DFT results

Mn_Ni at the (101) twin boundary of MnP-type NiSi, substituting for Ni 1.7 Å from the boundary plane, one solute atom per 1.01 nm²
functional: DFT-r2SCAN
remark: not checked against measurements
E_seg relative to a substitutional site in bulk NiSi (negative if bound): 0.20 eV